{"formula": "a-InGaZnO4 (cooling rate 3 K/ps)", "case": "In atom (bonded to 4 O at 2.02 to 2.18 Å), pristine, quenched model 2", "xc": "r2SCAN with semicore states", "remark": "such values missed their lab check, which had only other elements; a learned potential made the glass", "quadrupole coupling C_Q of ¹¹⁵In [MHz]": -437}
{"formula": "gaseous ZrH", "case": "name: zirconium monohydride", "xc": "B2GP-PLYP-D3(BJ)//ωB97X-D3(BJ)", "remark": "not checked against measurements; spin-contaminated", "anion vertical detachment energy [eV]": 0.71}
{"formula": "c-[CCH(O)CHCHCHCH]* + O* → c-[CCCH(O)CHCHCH]* + OH* on Rh(211)", "xc": "RPBE//rev-vdW-DF2", "activation barrier from the separately adsorbed reactants [eV]": 1.08}
{"formula": "gaseous SnH2Ph⁻", "case": "anion of: dihydrido(phenyl)tin", "xc": "ωB97M-V//ωB97X-D3(BJ)", "ground-state spin multiplicity": 1}
{"formula": "gas-phase dissociative electron attachment e⁻ + TiCl3(acac) → TiCl2(acac) + Cl⁻", "case": "acac: acetylacetonato", "xc": "r2SCAN-D4//ωB97X-D3(BJ)", "remark": "not checked against measurements", "thermochemical threshold energy at 0 K [eV]": -0.29}
{"formula": "the gas-phase protolysis WF6 + HCOOH → W(HCOO)F5 + HF", "xc": "transition-state theory with Eckart tunneling on PW6B95-D3(BJ)//ωB97X-D3(BJ) (ωB97X-V for some structures)", "remark": "the same calculation in ωB97M-V missed its lab check on rates", "log10 of the rate constant in cm³ molecule⁻¹ s⁻¹ (100 °C, high-pressure limit)": -22.5, "log10 of the rate constant in cm³ molecule⁻¹ s⁻¹ (200 °C, high-pressure limit)": -20.7, "log10 of the rate constant in cm³ molecule⁻¹ s⁻¹ (300 °C, high-pressure limit)": -19.5, "log10 of the rate constant in cm³ molecule⁻¹ s⁻¹ (400 °C, high-pressure limit)": -18.6}
{"formula": "2H-aluminum nitride", "case": "Tc_Al defect, ground-state configuration in each charge state", "xc": "HSE06", "remark": "not checked against measurements", "change in formation energy at a hydrostatic volume change of -1.5% (charge +2, Fermi level at the valence band top) [meV]": 89, "change in formation energy at a hydrostatic volume change of +1.5% (charge +2, Fermi level at the valence band top) [meV]": -87, "change in formation energy at -2% biaxial strain in the (001) plane (charge +2, Fermi level at the valence band top) [meV]": -90, "change in formation energy at +2% biaxial strain in the (001) plane (charge +2, Fermi level at the valence band top) [meV]": 84, "change in formation energy at -1% strain under uniaxial stress along [100] in the most favourable orientation (charge +2, Fermi level at the valence band top) [meV]": -25, "change in formation energy at +1% strain under uniaxial stress along [100] in the most favourable orientation (charge +2, Fermi level at the valence band top) [meV]": 19}
{"formula": "attack of aqueous F⁻, accompanied by NH4⁺, on SiO2 (modeled by the Si(OH)F2-OSiH3 cluster) with rupture of the Si–O bond", "case": "3 additional explicit water molecules, 1 M preassociated etchant, associative pathway", "xc": "DLPNO-CCSD(T)/CBS//B3LYP-D4 plus ωB97M-V/SMD solvation", "remark": "this method missed its lab check; the vibrations don't confirm a saddle", "Gibbs energy of the fourth transition state relative to the separated reactants (Si-O breaks, 25 °C) [kJ/mol]": 43.4}
{"formula": "aqueous [Ni(C2H2N3)(H2O)5]⁺ ion", "case": "octahedral, triplet, ligand bound by 1 ring N; ligand, in any protonation state: 1,2,4-triazole", "xc": "B3LYP-D4/C-PCM with 12 explicit outer waters", "mean bond length from Ni to the ligand's ring N [Å]": 2.030, "mean bond length from Ni to water [Å]": 2.124, "number of hydrogen bonds donated to the outer waters": 9, "number of hydrogen bonds accepted from the outer waters": 6}
{"formula": "amorphous In-Zn oxide (In:Zn = 1:1)", "case": "O atom (neighbours Zn at 1.96 Å (which has 4 O), Zn at 2.03 Å (4 O), In at 2.05 Å (5 O), In at 2.42 Å (3 O); 3.21 Å from the defect) at an O vacancy holding one H (charge -1; as H on metal; the missing O was bonded to 1 In and 3 Zn; nearest metals Zn at 1.8 Å, Zn at 2.1 Å, In at 2.2 Å, Zn at 2.4 Å and Zn at 3.3 Å)", "xc": "LAK ΔSCF on r2SCAN geometries", "remark": "not checked against measurements; a learned potential made the glass; it may ionize in a larger cell; metals trap two of the electrons, and in HSE06 such forms are almost never as stable as charge +1; without the cell's charged background, about 0.2 eV higher per unit of positive charge", "core-level O 1s binding-energy shift (relative to its element's mean in the defect-free film) [eV]": 0.13}
{"formula": "substrate-free Hf0.5Zr0.5O2 film with a thickness of 2 cation layers, cut parallel to the (010) plane of the polar Pca21 crystal", "case": "P ∥ c, alternating Hf/Zr planes, unpassivated", "xc": "r2SCAN on r2SCAN+rVV10 geometries", "remark": "not checked against measurements", "energy of the crystal that it was cut from relative to the bulk monoclinic (P21/c) phase [meV per cation]": 54.6}
{"formula": "vacant O site near the interface of SiO2 on the (001) surface of Si0.75Ge0.25 strained to Si", "case": "2.0 Å into the amorphous SiO2 from interface 1, total charge 0, reaction: Si-Si + H2O → Si-OH + H-Si", "xc": "HISS", "remark": "one path at one site in one model; not checked against measurements", "energy of the initial state relative to the neutral site alone and H2O in the gas [eV]": -0.04, "energy of the transition state relative to the neutral site alone and H2O in the gas [eV]": 1.07, "energy of the final state relative to the neutral site alone and H2O in the gas [eV]": -1.41}
{"formula": "scission of the Si-N bond of Si(NH2)2(OH)-NHSiH3 (a Si3N4 model cluster) by H2F3⁻ in aqueous solution", "case": "3 extra explicit H2O, [etchant] = 1 M, associative pathway", "xc": "ωB97M-V/SMD//B3LYP-D4", "remark": "this method missed its lab check; the change with temperature is unreliable; probably overstates the barrier, as another protonated group would leave first; ωB97M-V's Si-N barriers are far below those from measured etch rates", "Gibbs energy barrier at 80 °C (largest rise from the reactants or any minimum reached first) [kJ/mol]": 46.4, "log10 of the Eyring rate per bond in s⁻¹ (80 °C, 1 mol/L of etchant)": 6.0}
{"formula": "the aqueous cleavage of the Ge-Si bond of GeH(SiH3)F-SiH3 (a cluster model of SiGe) by water", "case": "3 further explicit waters, in pure water, associative path", "xc": "PBE0-D3(BJ)/SMD//B3LYP-D4", "remark": "this method missed its lab check", "Gibbs energy of the reactant complex relative to the separated reactants (25 °C) [kJ/mol]": 22.0, "Gibbs energy of the first intermediate relative to the separated reactants (adduct, 25 °C) [kJ/mol]": 17.7, "Gibbs energy of the second transition state relative to the separated reactants (Ge-Si breaks and H transfer, 25 °C) [kJ/mol]": 154.5, "Gibbs energy of the second intermediate relative to the separated reactants (with the bond broken and a new group on the center, 25 °C) [kJ/mol]": 151.3, "Gibbs energy of the third transition state relative to the separated reactants (2 H transfers, 25 °C) [kJ/mol]": 147.8, "Gibbs energy of the product complex relative to the separated reactants (25 °C) [kJ/mol]": 7.8}
{"formula": "V_O near the interfaces of SiO2 on the two polar faces of 4H-SiC", "case": "0.9 Å into the amorphous SiO2 from interface 1, the Si face (0001) of 4H-SiC against SiO2, site bonded to 2 Si", "xc": "HSE06", "remark": "one site in one model; this method missed its lab check", "transition level above valence band of 4H-SiC (+2/0) [eV]": 0.35, "transition level below conduction band of 4H-SiC (+2/0) [eV]": 2.79, "transition level above valence band of amorphous SiO2 (+2/0) [eV]": 2.57, "transition level below conduction band of amorphous SiO2 (+2/0) [eV]": 4.90}
{"formula": "bixbyite indium(III) oxide", "sg": "Ia-3, No. 206", "case": "Si_i defect, dopant-favourable growth limit, μ_Si − μ_Si(elemental) = -3.03 eV", "xc": "r2SCAN with HSE06 band edges", "remark": "a lower state may be missing; an unsure finite-size correction; not checked against measurements", "formation energy with Fermi level at valence band top (charge +4) [eV]": -6.75, "formation energy with Fermi level in mid gap [eV]": -1.54}